{"formula": "Pd2LuSi2", "sg": "#139", "xc": "OFR2", "DOS within ~0.2 eV of E_F [states/eV per atom]": 0.486}
{"formula": "cubic perovskite MgCsCl3", "xc": "HSE06+BSE", "electron–hole binding energy of the lowest direct excitonic state [eV]": 0.549, "optical gap (lowest bright exciton) [eV]": 5.168, "BSE refractive index at 589 nm": 1.855}
{"formula": "BeLi2SiTe4", "sg": "#82", "case": "at 2 GPa", "xc": "DFT (PBEsol)", "remark": "without LO-TO splitting", "highest optical phonon frequency at Γ [cm⁻¹]": 484}
{"formula": "Bi4As2SeS3", "sg": "#8", "xc": "r2SCAN meta-GGA", "formation energy from the elements [eV per atom]": -0.28}
{"formula": "Al3PdSr", "sg": "#107", "case": "+2.25% shear strain between [001] and [110]", "xc": "HSE06 hybrid DFT", "lowest optical phonon frequency at Γ (imaginary shown as negative) [cm⁻¹]": 104.8}
{"formula": "PbMg2GeAs4", "sg": "#82", "xc": "mTASK", "reciprocal of the direction-averaged inverse hole effective mass [m_e]": 0.291}
{"formula": "LuVO4", "sg": "Cmcm", "xc": "HSE06 hybrid DFT", "remark": "doubtful: it includes the strain energy of another functional's geometry", "energy per atom referenced to the I41/amd structure [meV per atom]": 59.02}
{"formula": "SnPtSeS2", "sg": "#12", "case": "-2.25% biaxial strain in the (010) plane", "xc": "r2SCAN+rVV10", "energy relative to the unstrained structure [meV per atom]": 3.811, "average in-plane stress (σ_xx + σ_yy)/2 (tensile > 0) [GPa]": -1.179}
{"formula": "BaHgSbH", "sg": "P4/nmm", "case": "on the lattice of BaHgAsH", "xc": "mBEEF", "remark": "doubtful: it relaxed to a cell whose proportions differ from the given one's by over 8%", "DOS within ~0.2 eV of E_F [states/eV per atom]": 0.110}
{"formula": "AgRbTe", "sg": "#129", "xc": "BEEF-vdW", "formation energy from the elements [eV per atom]": -0.63}
{"formula": "TiTe3", "sg": "P4/mmm", "xc": "DFT-LDA", "atomic volume [Å^3/atom]": 27.3}
{"formula": "Zr2HfSiC4", "sg": "#156", "case": "+1.5% biaxial strain in the (11-20) plane", "xc": "DFT (PBEsol)", "theoretical E_g [eV]": 0.48}
{"formula": "ZrScP2", "sg": "#141", "xc": "HSE06 hybrid DFT", "remark": "doubtful: it includes the strain energy of another functional's geometry", "formation energy from the elements [eV per atom]": -1.64}
{"formula": "TiZrBa2S6", "sg": "#225", "xc": "HLE17", "reciprocal of the direction-averaged inverse hole effective mass [m_e]": 0.731}
{"formula": "Pb2Cd2S3Te", "sg": "Pm", "case": "+4.5% uniaxial strain along [010]", "xc": "vdW-DF3-opt1", "energy relative to the unstrained structure [meV per atom]": 5.641, "axial stress under uniaxial loading (tensile positive) [GPa]": 1.364}
{"formula": "Zn7CdSe2Te6", "sg": "#25", "case": "+1.6% biaxial strain in the (010) plane", "xc": "r2SCAN meta-GGA", "unit-cell edge length a [Å]": 4.354, "lattice parameter b [Å]": 8.490, "unit-cell edge length c [Å]": 12.29, "theoretical density [g/cm³]": 5.460, "average nearest-neighbor distance [Å]": 2.609, "d_min(Cd–first shell) [Å]": 2.797}
{"formula": "Zn4Cd2TeSSe4", "sg": "#1", "xc": "PET-OMAD-S (machine-learned potential)", "Debye temperature (elastic) [K]": 234.1}
{"formula": "Cu2AgPS4", "sg": "#31", "xc": "HSE06 hybrid DFT", "theoretical E_g [eV]": 2.44}
{"formula": "NbAg4", "sg": "I4/m", "case": "-3% biaxial strain in the (001) plane, other dimensions held", "xc": "HSE06 hybrid DFT", "theoretical E_g [eV]": 0.00}
{"formula": "Al3AsSb2", "sg": "#25", "xc": "r2SCAN meta-GGA", "formation energy from the elements [eV per atom]": -0.36}
{"formula": "Sr4SiGeO8", "sg": "#22", "xc": "DFT (PBEsol)", "average electron effective mass [m_e]": 0.41}
{"formula": "HgAg2GeSSe3", "sg": "#8", "xc": "TM", "remark": "doubtful: the gap is so narrow that the bands may be crossed or inverted", "theoretical E_g [eV]": 0.11}
{"formula": "CdAu2GeS3Te", "sg": "#8", "xc": "r2SCAN meta-GGA", "remark": "doubtful: two programs disagree under PBEsol", "angle between the a and c axes of the conventional cell [deg]": 125.6}
{"formula": "Be2PN3", "sg": "#36", "case": "at 5 GPa", "xc": "HISS", "theoretical direct band gap [eV]": 7.214}
{"formula": "VSn2S2Se4", "sg": "P3m1", "case": "on the lattice of TaSn2S2Se4", "xc": "HSE06 hybrid DFT", "DOS within ~0.2 eV of E_F [states/eV per atom]": 0.244, "spin polarization P close to the Fermi level [%]": 62.07, "maximum local spin moment [Bohr magnetons]": 1.854}
{"formula": "Au2Pd3Zr", "sg": "#65", "case": "-2% biaxial strain in the (001) plane", "xc": "MACE-MPA-0 (machine-learned potential)", "remark": "without LO-TO splitting", "highest optical phonon frequency at Γ [cm⁻¹]": 190}
{"formula": "ZnAg2SiSe4", "sg": "#7", "xc": "HSE06 hybrid DFT", "theoretical E_g [eV]": 2.07}
{"formula": "TiTa2Ru5Al2", "sg": "P4/mmm", "xc": "MACE-MPA-0 (machine-learned potential)", "B_0 [GPa]": 223}
{"formula": "NiCaSi2", "sg": "#12", "xc": "HSE06 hybrid DFT", "theoretical E_g [eV]": 0.00}
{"formula": "MgPt2La2", "sg": "#12", "xc": "SG4", "DOS within ~0.4 eV of E_F [states/eV per atom]": 0.697}
{"formula": "Ga3AlSc4", "sg": "#8", "case": "at 5 GPa", "xc": "HSE06 hybrid DFT", "theoretical E_g [eV]": 0.00}
{"formula": "β1-AlCu3", "sg": "#225", "case": "-1.5% uniaxial strain along [111]", "xc": "BLYP", "theoretical E_g [eV]": 0.00}